Calculated properties

At the r²SCAN level, a •N≡Ga2Al dangling bond with an added H, near the interface of Si3N4 on polar-face Al0.25Ga0.75N (Si3N4/Al0.25Ga0.75N interface 2, nitrogen-polar (000-1) orientation of the Al0.25Ga0.75N, 1.0 Å into the Al0.25Ga0.75N) (remark: one site in one model; the defect moves or rebonds away from this site; a lower structure may be missing; not checked against measurements) shows a binding energy of H (positive for bound) referenced to the H interstitial 5.8 Å deep in Al0.25Ga0.75N, EF at midgap of Al0.25Ga0.75N of 1.29 eV and an E_bind(H) w.r.t. H_i 5.8 Å into Al0.25Ga0.75N, positive if bound, EF at CBM(Al0.25Ga0.75N) of 0.77 eV.